HISS predicts that Rh2NiAl4(0001) surface (space group R-3m, No. 166) (20.0 Å thick) (remark: doubtful: it includes the strain energy of another functional's geometry) has an E_surf of 1.65 J m⁻².
BEEF-vdW gives the (10-10) surface of ErNiAl (space group P-62m) (6.0 Å film) (remark: doubtful: it includes the strain energy of another functional's geometry) an E_surf of 1.31 J m⁻².
EAM (force field) gives Zr2Co3Al(10-10) surface (space group P63/mmc, No. 194) (8.7 Å thick) an E_surf of 2.16 J m⁻².
r2SCAN+SOC gives Nb4InC2P(11-20) surface (space group P-6m2, No. 187) (6.4 Å thick) (remark: doubtful: it includes the strain energy of another functional's geometry) an E_surf of 2.42 J m⁻².
r²SCAN gives FeIr2(100) surface (space group C2/m, No. 12) (14.0 Å thick) (remark: not the ground state; doubtful) an E_surf of 2.80 J m⁻².
r²SCAN gives Sr2AsCl(11-20) surface (space group R-3m, No. 166) (6.7 Å thick) an E_surf of 0.78 J m⁻².
PET-OMat-S (machine-learned potential) predicts that Hf2Zr3C2N3(110) surface (space group I4/mmm, No. 139) (6.9 Å thick) has an E_surf of 1.38 J m⁻².
vdW-DF-C09 gives BaLaNi2As2(11-20) surface (space group P-3m1, No. 164) (4.1 Å thick) (remark: doubtful: it includes the strain energy of another functional's geometry) an E_surf of 1.30 J m⁻².
r²SCAN predicts that the (001) surface of SnN2 (space group Pa-3) (7.6 Å film) has an E_surf of 1.65 J m⁻².
vdW-DF-cx gives Ba2AgSbO6(100) surface (space group I4/m, No. 87) (5.6 Å thick) (remark: doubtful: it includes the strain energy of another functional's geometry) an E_surf of 1.10 J m⁻².
LDA gives WPt2Cu(110) surface (space group P4/mmm, No. 123) (3.9 Å thick) (remark: doubtful: it includes the strain energy of another functional's geometry) an E_surf of 2.75 J m⁻².
HISS predicts that Cd2Hg2STe3(010) surface (space group Cm, No. 8) (11.2 Å thick) (remark: doubtful: it includes the strain energy of another functional's geometry) has an E_surf of 0.20 J m⁻².
GGA-PBEsol gives Fe5Co3Pd2(101) surface (space group P4/mmm, No. 123) (8.1 Å thick) an E_surf of 2.56 J m⁻².
r2SCAN+rVV10 gives Cr2TaNbC4(11-20) surface (space group R-3m, No. 166) (7.7 Å thick) (remark: doubtful: it includes the strain energy of another functional's geometry) an E_surf of 3.68 J m⁻².
optB88-vdW predicts that the (001) surface of β-LiSn (space group I41/amd) (4.3 Å film) has an E_surf of 0.57 J m⁻².
PET-OMAD-S (machine-learned potential) gives Sc8RuCu2(110) surface (space group C2/m, No. 12) (4.5 Å thick) an E_surf of 1.33 J m⁻².
GGA-PBEsol predicts that Mg2Cd3SSe4(11-20) surface (space group R3m, No. 160) (8.4 Å thick) has an E_surf of 0.40 J m⁻².
PET-OMat-S (machine-learned potential) gives Mg2Au3Ag4(001) surface (space group C2/m, No. 12) (8.1 Å thick) an E_surf of 0.94 J m⁻².
optPBE-vdW predicts that the (100) surface of Ag2In (space group Pnma) (11.9 Å film) (remark: doubtful: it includes the strain energy of another functional's geometry) has an E_surf of 0.73 J m⁻².
vdW-DF predicts that AuAgBiSe3(010) surface (space group P21/m, No. 11) (6.1 Å thick) (remark: doubtful: it includes the strain energy of another functional's geometry) has an E_surf of 0.27 J m⁻².
HSE gives LaYNi4Sn2(11-20) surface (space group P-6m2, No. 187) (8.7 Å thick) (remark: doubtful: it includes the strain energy of another functional's geometry) an E_surf of 1.35 J m⁻².
HSE predicts that Ag3Cu2Al3(11-20) surface (space group R3m, No. 160) (5.7 Å thick) (remark: doubtful: it includes the strain energy of another functional's geometry) has an E_surf of 0.99 J m⁻².
HSE gives LaCu2GaSn(100) surface (space group P4/nmm, No. 129) (8.7 Å thick) (remark: doubtful: it includes the strain energy of another functional's geometry) an E_surf of 1.22 J m⁻².
HSE gives Mn2Co3Al(010) surface (space group Cmmm, No. 65) (11.9 Å thick) (remark: doubtful: it includes the strain energy of another functional's geometry) an E_surf of 1.65 J m⁻².